[PBEsol+DMFT] orthorhombic Ba2CoCuN2 (No. 47), at the lattice parameters of Ca2CoCuN2: largest long-lived d-shell local moment in the paramagnetic state = 1.601 Bohr magnetons, largest instantaneous d-shell magnetic moment = 1.888 Bohr magnetons
[PET-OMAD-S+D3(BJ) (machine-learned potential)] tetragonal RbMg4As3 (No. 123): B_0 = 32 GPa
[MACE-MPA-0 (machine-learned potential)] Ni2Pd4Ge3 (Amm2), +2% biaxial strain in the (001) plane, other dimensions held: elastic strain energy = 10.49 meV atom⁻¹, mean in-plane stress σ_∥ (positive = tensile) = 5.507 GPa
[GGA-PBEsol] monoclinic ordered AgAl0.25Ga0.75S2 (No. 5): average volume per atom = 21 Å³/atom
[GGA-PBEsol] tetragonal CaLaAuGa (No. 129) (remark: doubtful): energy per atom referenced to the F-43m atomic arrangement = 39.14 meV atom⁻¹
[MS2] monoclinic Ge4Si5C3 (No. 8): density of states N(E) averaged over approximately E_F ± 0.4 eV = 0.254 states/eV per atom
[r2SCAN+rVV10] rhombohedral CrP2Se6 (No. 146), ε_biax = +3% in the (0001) plane: average volume per atom = 25 Å³/atom
[r²SCAN] In2Se (Fmm2): density of states N(E) averaged over approximately E_F ± 0.2 eV = 0.236 states/eV per atom, avg. Fermi velocity v_F = 6.998 10⁵ m/s
[r²SCAN] MgLaIrGe2 (I-4m2): calculated bandgap = 0.0 eV
[evGW0@PBEsol] tetragonal ordered CuIn0.5Ga0.5Se2 (No. 82): calculated bandgap = 2.0 eV
[GGA-PBEsol] rhombohedral Li2GeF6 (No. 146) (remark: doubtful): orientationally averaged effective hole mass (harmonic average) = 7.377 mₑ
[rSCAN] orthorhombic ordered Hf2In0.5Ga0.5 (No. 65), ε = +2.4% along [010], all other strain components zero: density of states N(E) averaged over approximately E_F ± 0.2 eV = 0.366 states/eV per atom
[HSE] trigonal CoNi3Sn2 (No. 164), (0001) in-plane biaxial strain of -3.6%, no out-of-plane cell relaxation: density of states N(E) averaged over approximately E_F ± 0.2 eV = 0.412 states/eV per atom, elastic strain energy = 54.48 meV atom⁻¹, mean in-plane stress σ_∥ (positive = tensile) = -19.80 GPa
[GGA-PBEsol] orthorhombic PtFeCo6 (No. 65): v_L (polycrystal) = 5.779 km/s, polycrystalline shear wave velocity = 3.068 km/s, Θ_D (elastic) = 455.9 K
[TPSS] orthorhombic InB3N4 (No. 38): calculated bandgap = 0.5 eV
[MACE-MPA-0 (machine-learned potential)] tetragonal CoGaGe (No. 129): B_0 = 119 GPa